{"formula": "As2Se2S", "sg": "C2/m", "case": "antisite sulfur on the arsenic sublattice, Wyckoff site 4i, x = 0.11, y = 0, z = 0.42", "xc": "r2SCAN+rVV10 with HSE06 band edges", "remark": "further charges may be stable", "ε(+1/−1) − Ev [eV]": 0.23, "Ec − ε(+1/−1) [eV]": 0.88, "ε(−1/−3) − Ev [eV]": 0.73, "Ec − ε(−1/−3) [eV]": 0.38}
{"formula": "MgHg2Se3", "sg": "Imm2", "case": "Hg on Se's site, site 4d at 0 0.16 0.25", "xc": "DD-RSH-CAM", "ε(+2/+1) − Ev [eV]": 1.31, "Ec − ε(+2/+1) [eV]": 0.02, "ε(+1/0) − Ev [eV]": 1.33, "Ec − ε(+1/0) [eV]": 0.00}
{"formula": "ferroelectric orthorhombic HfO2", "case": "magnesium–zirconium complex (Mg_Hf–Zr_Hf)", "xc": "hybrid DFT (HSE06)", "ε(0/−2) − Ev [eV]": 1.38, "Ec − ε(0/−2) [eV]": 4.71}
{"formula": "cubic GaAs", "case": "sulfur–silicon complex (S_As–Si_Ga)", "xc": "hybrid DFT (HSE06)", "ε(+2/+1) − Ev [eV]": 1.01, "Ec − ε(+2/+1) [eV]": 0.34, "ε(+1/0) − Ev [eV]": 1.03, "Ec − ε(+1/0) [eV]": 0.32}